- Pb3Mg2S3Se2 (R3m): PBEsol harmonic mean of the directional hole effective masses 0.225 m0, Hill-averaged shear modulus G_H 31.53 GPa, Hill Young's modulus E_H 80.90 GPa, single-crystal elastic constant C11 97.15 GPa, single-crystal elastic constant C12 39.64 GPa
- Cd5S2Se2Te (I-4m2): r²SCAN (remark: doubtful) harmonic mean of the directional hole effective masses 0.297 m0
- Ba2RhVO6 (Fm-3m): TASK (remark: doubtful) harmonic mean of the directional hole effective masses 2.151 m0
- SrMgHgN2 (I4mm): SCAN+rVV10 (remark: doubtful: the gap is so narrow that the bands may be inverted) harmonic mean of the directional hole effective masses 0.589 m0
- In2AlGaS4 (P1): PBEsol harmonic mean of the directional hole effective masses 0.304 m0, Hill-averaged shear modulus G_H 14.44 GPa, Hill Young's modulus E_H 35.82 GPa, ν_H 0.240, v_L (polycrystal) 3.252 km/s
- Y3Lu3WO12 (R3): BEEF-vdW (remark: doubtful) harmonic mean of the directional hole effective masses 2.187 m0
- ordered NaAgCl1.5Br0.5 (P4/mmm): r²SCAN+D3(BJ)-ATM harmonic mean of the directional hole effective masses 0.592 m0, highest zone-center phonon frequency of the computed cell 216.4 cm^-1, enthalpy of mixing ΔH_mix from the Pm-3m end members Na4Cl3Br and Ag4Cl3Br 7.109 meV atom⁻¹
- Ca6ZrSe8 (Fm-3m): LDA harmonic mean of the directional hole effective masses 0.457 m0
- ordered KLiSe0.5Te0.5 (P4mm): AM05 (remark: doubtful) harmonic mean of the directional hole effective masses 0.703 m0
- RbKBaSnI6 (R3): HSE06 harmonic mean of the directional hole effective masses 1.153 m0, Hill-averaged shear modulus G_H 4.22 GPa, Hill Young's modulus E_H 11.46 GPa, single-crystal elastic constant C11 20.44 GPa, single-crystal elastic constant C12 12.47 GPa, single-crystal elastic constant C13 11.06 GPa
- TeAsCl (P3m1): r²SCAN harmonic mean of the directional hole effective masses 0.857 m0
- ordered Cd0.2Zn0.8S0.6Te0.4 (Imm2): vdW-DF-C09 harmonic mean of the directional hole effective masses 0.518 m0
- LiYSe2 (P-3m1): PBEsol harmonic mean of the directional hole effective masses 0.403 m0, Hill-averaged shear modulus G_H 28.12 GPa, Hill Young's modulus E_H 69.15 GPa, single-crystal elastic constant C11 100.6 GPa, single-crystal elastic constant C12 30.20 GPa
- Ca2Sb2O7 (P-1): PBEsol+U harmonic mean of the directional hole effective masses 3.999 m0
- BaTa2As2O11 (R-3m): r²SCAN+D3(BJ) (remark: doubtful) harmonic mean of the directional hole effective masses 1.567 m0
- LiInSe2 (P-4m2): PBEsol harmonic mean of the directional hole effective masses 0.387 m0, Hill-averaged shear modulus G_H 13.78 GPa, Hill Young's modulus E_H 36.62 GPa, single-crystal elastic constant C11 70.40 GPa, single-crystal elastic constant C12 16.78 GPa